Calculated properties

Within PBEsol on HSE06 bands+SOC, AlSiS in R3̄m (+0.75% biaxial strain in the (0001) plane) (remark: doubtful) is found to have a direction-averaged μ_e at 300 K of 56.82 cm²/Vs, an out-of-plane component of the electron mobility μ_n under in-plane strain (300 K) of 41.85 cm²/Vs and a hole mobility μ_⊥ at 300 K (perpendicular to the strain plane) of 0.000 cm²/Vs. Within MACE-MPA-0 (machine-learned potential), Sr₂Ru₄Si₂AsP in Amm2 (-1% uniaxial strain along [010]) (remark: without LO-TO splitting) is found to have a highest Γ-point phonon frequency of 362 cm⁻¹.